First-principles data

ordered WS$_{0.25}$Te$_{1.75}$ [Pm]; HSE06; calculated largest eigenvalue gap in the neighborhood of the Fermi level: 1.037 eV; calculated gap between the highest occupied and lowest unoccupied levels: 1.037 eV
SrLaCuTe$_{3}$ [P2$_{1}$/m], (010) surface, 8.7 Å film; vdW-DF-cx; electron affinity (EA): 3.40 eV
Ni$_{3}$Cu$_{7}$ [C2/m]; EAM (force field); volume per atom: 11.7 Å³ per atom
ordered In$_{0.25}$Ga$_{0.25}$Al$_{0.5}$P [I-4], neutral phosphorus self-interstitial (P$_\text{i}$), 32-atom cell; r²SCAN; largest displacement of a host atom: 1.141 angstrom
AsSeCl [P3m1]; LDA; hole effective mass (harmonic mean over directions): 0.711 m_0
InGa$_{2}$P$_{2}$Sb [Cm]; vdW-DF; hole effective mass (harmonic mean over directions): 0.103 m_0
HfVS$_{4}$ [P-3m1]; rVV10; cell parameter a: 3.515 angstrom; unit-cell edge length c: 22.83 angstrom
ZrIr$_{4}$Sn$_{6}$ [I-42m], (001) surface, 14.4 Å film; SOGGA; calculated bandgap energy: 0.00 eV
TaFeRhZn [F-43m], (110) surface, 10.6 Å film; r²SCAN; calculated bandgap energy: 0.00 eV
caesium tellurite (Cs$_{2}$TeO$_{3}$) [P3], antimony-on-tellurium substitution (SbTe), 1 in 6; DD-r2SCANH (remark: doubtful); calculated largest eigenvalue gap in the neighborhood of the Fermi level: 3.790 eV
MgSc$_{2}$Pd$_{3}$ [P-3m1], (10-10) surface, 11.9 Å film; PBEsol; calculated bandgap energy: 0.00 eV
MgCN2 [Pnma], (010) surface, 6.5 Å film; HISS; calculated bandgap energy: 5.63 eV
Sc5RuAl4 [P4/mmm]; PBEsol (remark: without LO-TO splitting); ω$_{max}$(Γ): 323 cm^-1
B-diniobium pentoxide [C2/c]; GW (G0W0@r2SCAN); calculated largest eigenvalue gap in the neighborhood of the Fermi level: 4.070 eV; calculated gap between the highest occupied and lowest unoccupied levels: 4.070 eV; vs experiment: Nb2O5 (phase not stated): band gap = 3.4 eV (approximate)
CoNiSi$_{4}$ [Pmmn], (100) surface, 3.8 Å film; r²SCAN; average nearest-neighbor distance ⟨d$_{NN}$⟩: 2.277 angstrom; slab thickness d between the centres of the outermost atoms: 2.070 angstrom; shortest nearest-neighbor distance: 2.267 angstrom
LN-type zinc metatitanate, rhenium-on-zinc substitution (ReZn), 1 in 8; N12; net spin magnetisation per cell: 1 Bohr magnetons; maximum spin magnetic moment on a single atom: 0.763 Bohr magnetons
In$_{5}$GaP$_{4}$Sb$_{2}$ [Cm]; B1WC; calculated largest eigenvalue gap in the neighborhood of the Fermi level: 0.287 eV; calculated gap between the highest occupied and lowest unoccupied levels: 0.287 eV
CdAl2SnO6 [P-3m1]; PBEsol+D3(BJ); calculated gap between the highest occupied and lowest unoccupied levels: 0.000 eV
Mg$_{4}$PtSn [R-3m], indium-on-magnesium substitution (InMg) (10-fold site), 6.25% In; HSE06 (remark: doubtful: the k-mesh, or the interpolation on it, may be too coarse); average DOS within approximately ±0.4 eV of the Fermi level: 0.303 states/eV per atom
TaCrB$_{4}$ [P6/mmm], (11-20) surface, 4.6 Å film; PBEsol; average DOS within approximately ±0.2 eV of the Fermi level: 0.335 states/eV per atom; spin polarization around the Fermi energy: 2.68 %; maximum spin magnetic moment on a single atom: 0.289 Bohr magnetons
Nb3MoN4 [P-6m2], B substituting for N (next to 6 Nb), 1 in 16; AM05; average DOS within approximately ±0.4 eV of the Fermi level: 0.355 states/eV per atom
LaIrRhO6 [P312]; optB88-vdW (remark: not the ground state); average DOS within approximately ±0.4 eV of the Fermi level: 0.696 states/eV per atom; spin polarization around the Fermi energy: -7.68 %; maximum spin magnetic moment on a single atom: 0.800 Bohr magnetons
ordered PdIn$_{0.5}$Ga$_{0.5}$ [P6$_{3}$/mmc]; optPBE-vdW (remark: doubtful: it includes the strain energy of another functional's geometry); E$_{f}$: -0.51 eV atom⁻¹
SrCaMgP$_{2}$ [Cmc2$_{1}$]; LDA (remark: doubtful: it includes the strain energy of another functional's geometry); E$_{f}$: -1.13 eV atom⁻¹
Hf$_{4}$AuZnC$_{2}$ [P-6m2], boron-on-carbon substitution (BC), 1 in 8; PBEsol; substitution energy: 1.20 eV
SrSc$_{2}$TiO$_{6}$ [Pmn2$_{1}$], yttrium-on-strontium substitution (YSr), 1 in 4; r²SCAN; substitution energy: -0.67 eV
Ir3Si [I4/mcm], (101) surface, 10.9 Å film; vdW-DF2; workfunction: 5.08 eV
Al2B2P3As [P3m1], (11-20) surface, 7.0 Å film; HSE06; average nearest-neighbor distance ⟨d$_{NN}$⟩: 2.086 angstrom; slab thickness d between the centres of the outermost atoms: 6.753 angstrom; shortest nearest-neighbor distance: 1.859 angstrom
HfWSi [Pnma]; HSE06; average DOS within approximately ±0.4 eV of the Fermi level: 0.306 states/eV per atom
NaCl-type ruthenium monohydride, titanium-on-ruthenium substitution (TiRu), 1 in 16; LDA (remark: doubtful: it includes the strain energy of another functional's geometry); substitution energy: -2.41 eV
zinc metasilicate (ZnSiO$_{3}$) [R32], neutral vacancy on the silicon sublattice (VSi), 40-atom cell; r²SCAN; avg. 1NN radial relaxation around the defect (+ outward, − inward): 0.264 angstrom; largest displacement of a host atom: 0.329 angstrom
YWO$_{4}$ [C2/c], neutral hydrogen interstitial defect (H$_\text{i}$), 24-atom cell, from the pure elements; HSE06 (remark: doubtful: it includes the strain energy of another functional's geometry); E$_{f}$: -0.02 eV